reaction AlH(CH3)2* → AlH(CH3)* + CH3* on Al-terminated RuAl(100) precovered with 2.5 (EtCp) per nm², 1.61 nm² cell by RPBE//rev-vdW-DF2 (remark: the barrier may be too high, as the path starts above the reactants' lowest state; the layer rearranges into a higher form than its reference, and a lower one may exist; the search may have missed a lower arrangement of the layer; the barrier may be too low, as DFT didn't follow the whole path; the clean surface's cell may differ in width) => transition-state destabilization relative to the clean surface, both energies referenced to the gas (positive = less stable) 2.68 eV
bare, distorted (100) surface of cubic TaN, O atom (bonded to C; one of 2 alike) of intact adsorbed dicobalt hexacarbonyl tert-butylacetylene, coverage 0.65 per nm² by RPBE ΔSCF on r2SCAN+rVV10 geometries (remark: not checked against measurements; the thin slab distorts; the surface is metastable, as it has a lower form; a lower magnetic state wasn't used; partly dissociated, with a bond stretched by over 18%; the slab is probably too thin, so it may be 0.4 eV off; a charge-transfer final state, so the main line may lie higher) => ΔE_B(O 1s) + Φ(adsorbate-free surface), relative to gaseous Co2(CO)6(HC≡CtBu), O bonded to C -3.52 eV
H interstitial in amorphous In-W-O (In:W = 5:1), mean over sites by DD-PBE0 + transition-state theory with r2SCAN prefactors (remark: a learned potential made the glass; not checked against measurements; leaves out hops that are too fast for the theory, which lowers the mean) => log10 of the proton hop rate (s⁻¹) to another O, lowest-barrier hop, charge state +1, 250 °C 5.4, log10 of the proton hop rate (s⁻¹) to another O, lowest-barrier hop, charge state +1, 400 °C 7.1
amorphous Ga-Zn-O with Ga:Zn = 1:5, O atom (bonded to 4 Zn at 1.87 to 2.12 Å), defect-free, quenched sample 6 by r²SCAN (remark: such values missed their lab check; a learned potential made the glass) => ¹⁷O NMR quadrupolar coupling parameter C_Q 2.52 MHz, electric field gradient asymmetry parameter 0.75
second transition state of Sc-O bond rupture in ScCl₂(H₂O)-OSc(OH)₂(H₂O), modelling Sc₂O₃, by H₂O₂(aq) keeping its O-O bond, 3 further explicit waters, etchant at 1 mol/L, a path on which the metal first binds the new group; at this point: H transfer by ωB97M-V/SMD//B3LYP-D4 => Sc–O(leaving group) Wiberg bond index 0.52, intrinsic atomic orbital partial charge on the central scandium atom 1.15 e, IAO atomic charge on the departing O atom -0.81 e
rearranged form of amorphous HfO2 with F, then modified (added HF: 5.0 per nm²), recoil ejection of HF from the surface, kick along the outward normal to the group HF as a whole, which has 1 F-Hf bond to the surface and whose F lies 2.49 Å below the highest atom, 1.19 nm² cell at 0 K, one trajectory after a recoil of 1.587 eV by r2SCAN molecular dynamics (remark: may be off, as the trajectory didn't conserve energy well; a learned potential made the glass) => max atomic displacement (slab atoms, at the time of HF escape) 0.84 angstrom
I in place of one Si atom 5.0 Å below the Si/Ti-terminated TiSi(210) surface, axes b < c < a by rev-vdW-DF2 => signed vertical distance of I above the clean slab's top atoms -4.95 angstrom, shift of I from its lattice site 0.19 angstrom, nearest-neighbor I–Ti distance 2.59 angstrom, nearest-neighbor I–Si distance 2.73 angstrom, q_Bader(I) -0.92 e, maximum atomic displacement d_max in the host 0.28 angstrom
HfSiO4 [I41/amd], Ti on Hf's site next to a vacancy of O, charge -1, spin 1/2, about Cs symmetry, nucleus: Ti with 7 O at 2.11 to 2.27 Å, part of the defect and with the most spin by r2SCAN on HSE06 geometries (remark: transition-metal guests' couplings missed their lab check; the orbital term is left out, and may be large; in a test radical the isotropic part was over 25% off the all-electron value) => ⁴⁷Ti anisotropic hyperfine coupling b (A∥ = a + 2b) 17.0 MHz